Computed values

cubic La-Ag-Ga compound La2AgGa (space group Fm-3m, cubic); r2SCAN; absorption of a small sphere in water (400 to 700 nm): 20 μm²/μm³; absorption of a small sphere in water (700 to 1350 nm): 5.3 μm²/μm³
Rb2MgV3F12 (space group C2/m); r2SCAN+U; spin polarisation of current: 100 %
Ti3TaFe (space group C2/m); r2SCAN; states at Fermi level with spin-orbit coupling: 1.09 per eV per atom; cohesive energy with spin-orbit coupling: 5.24 eV/atom
triclinic potassium neptunium plutonium bromide K2NpPuBr8 (space group P-1, triclinic); r2SCAN+U; magnetisation: 0.22 T
tetragonal scandium titanium gallium nitride ScTi2GaN (space group P4/mmm, tetragonal); r2SCAN; interband ε2 (3 eV): 17; interband ε2 (5 eV): 7.6
monoclinic Ba2GeP2 (space group P21/c, monoclinic); r2SCAN+rVV10; bulk modulus: 42 GPa
cubic Y-Pd-Au-Sn compound YPdAuSn (space group F-43m, cubic); r2SCAN (remark: metallic, and in good metals electrons carry most of the heat); bulk over shear modulus: 6.46; longitudinal sound speed: 3.53 km/s; transverse sound speed: 1.26 km/s; mean sound speed: 1.44 km/s; Debye temperature: 157 K; minimum lattice thermal conductivity: 0.45 W/(m K)
RaMoN3 (space group C2/m); r2SCAN; electrons per atom (filled shells, Mo 4d): 4.0; band centre from the valence band top (filled shells, Mo 4d): -4.31 eV; electrons per atom (filled shells, N 2p): 4.0; band centre from the valence band top (filled shells, N 2p): -3.62 eV